Simulation summary

Formula	Symmetry	Theory	Result
KCuCoSe3	P2_1/m	r²SCAN	L* (CIELAB colour) 68; CIELAB a* -3; b* (CIELAB color) 3; C*ab 4
MnV2S4	C2/m	r²SCAN	energy above the convex hull 1 meV atom⁻¹; energy of cohesion 4.69 eV/atom; density 3.90 g/cm^3
Cu5GaAl2	I4/mmm	r²SCAN	average QTAIM charge of Cu -0.66 e; average QTAIM charge of Ga 0.10 e; average QTAIM charge of Al 1.59 e
BaSe2O5	P21/c	r²SCAN	electron effective mass 2.30 m0
Ba2CeWO6	P-1	HSE	calculated lowest direct bandgap 1.12 eV
Sc6SnSe3	P2_1/m	r²SCAN	Sc 3d contribution to N(EF) in states per eV per Sc atom 0.99; Sn 5s contribution to N(EF) in states per eV per Sn atom 0.007; Sn 5p contribution to N(EF) in states per eV per Sn atom 0.14; Se 4p contribution to N(EF) in states per eV per Se atom 0.052
C4H12N4O7Zn	P-1	r2SCAN+rVV10	electron effective mass 21.00 m0
AgHf4S8	F-43m	r²SCAN	interband contribution to ε2 at 3 eV 8.8; interband contribution to ε2 at 5 eV 3.7
CaYSeS	R3m	r²SCAN	E_form -2.24 eV/atom
Tl5BiS4	C2/m	r2SCAN+rVV10	mean atomic volume 28.4 A^3/atom
Nb3VSn2C2	P3m1	r²SCAN	absorption cross section per particle volume (C_abs/V) for a small sphere immersed in water, 400 to 700 nm 15 μm²/μm³; absorption cross section per particle volume (C_abs/V) for a small sphere immersed in water, 700 to 1350 nm 5.6 μm²/μm³
ScFeCo	Imma	r²SCAN	C44 82.5 GPa; C55 82.8 GPa; C66 58.1 GPa